Simulation summary

[DFT (r2SCAN)] tetragonal HfAgSi2 (#129): second-order elastic constant C33 = 169.9 GPa, second-order elastic constant C44 = 81.30 GPa, νH = 0.256, longitudinal sound velocity vl (polycrystalline) = 5.182 km/s, transverse sound velocity vt of the polycrystalline aggregate = 2.970 km/s, Debye temperature from elastic constants = 384.8 K
[hybrid DFT (HSE06)] CoNiInSb (Pmma), -3% biaxial strain in the (100) plane: theoretical energy gap = 0.00 eV
[PET-MAD-S 1.6 (machine-learned potential)] BaIrSn (P4/nmm): Voigt–Reuss–Hill shear modulus = 21.31 GPa, Young's modulus (Voigt–Reuss–Hill average) = 53.25 GPa, second-order elastic constant C11 = 85.42 GPa, second-order elastic constant C12 = 17.37 GPa, second-order elastic constant C13 = 23.67 GPa, second-order elastic constant C33 = 38.17 GPa
[rVV10] CS2 (Cmce), +1.5% biaxial strain in the (010) plane: theoretical smallest valence-to-conduction band gap at the same k-point = 2.743 eV
[PET-OMat-S (machine-learned potential)] Ti4CrN4 (I4/m): Voigt–Reuss–Hill shear modulus = 126.4 GPa, Young's modulus (Voigt–Reuss–Hill average) = 307.6 GPa, second-order elastic constant C11 = 326.8 GPa, second-order elastic constant C12 = 100.3 GPa, second-order elastic constant C13 = 81.94 GPa, second-order elastic constant C33 = 461.3 GPa
[PET-OMAD-S (machine-learned potential)] tetragonal BeHgGeSe4 (#82): lowest zone-center optical phonon frequency (negative if imaginary) = 51.42 1/cm
[hybrid DFT (HSE06)] LaTaO4 (Pbca), +1.2% biaxial strain in the (001) plane: longest center-to-vertex distance in the Ta coordination polyhedron = 2.089 angstrom, strain component in the direction normal to (001) = -1.248 %
[DFT (r2SCAN)] rhombohedral ordered Sn0.5Si0.5C7 (#160): near-Fermi-level density of states (DOS, window half-width ≈ 0.4 eV) = 0.081 states/eV per atom
[hybrid DFT (HSE06)] monoclinic MnRu2Co3 (#12), at the lattice parameters of MnFe2Co3: theoretical energy gap = 0.00 eV
[DFT (PBEsol)] orthorhombic Ga2STe2 (#44), under biaxial strain of -0.75% in the (100) plane: effective mass of electrons = 0.28 m0
[DFT (PBEsol)] triclinic Ag2HgBr2I2 (#1): lowest zone-center optical phonon frequency (negative if imaginary) = 25.26 1/cm
[DFT (r2SCAN)] SrAuGe2 (Cmcm), +2% biaxial strain in the (001) plane: longest center-to-vertex distance in the Ge coordination polyhedron = 2.720 angstrom, strain component in the direction normal to (001) = -2.776 %